{"formula": "hexagonal Pd2Si", "sg": "No. 189", "case": "Pd-rich by 0.2 at.%", "xc": "PBEsol + transition-state theory with r2SCAN vibrations", "remark": "the same calculation in r2SCAN missed its lab check on diffusion in compounds; the vibrations may not be converged with the k-points; the crystal distorts easily, so it may depend on the cell; may be far off, as the crystal is nearly unstable; a lower path may exist", "log10 of the mass-transport (not tracer) diffusion coefficient of Pd in cm²/s at 100 °C in the basal plane": -13.3, "log10 of the mass-transport (not tracer) diffusion coefficient of Pd in cm²/s at 300 °C in the basal plane": -10.9, "log10 of the mass-transport (not tracer) diffusion coefficient of Pd in cm²/s at 400 °C in the basal plane": -10.2}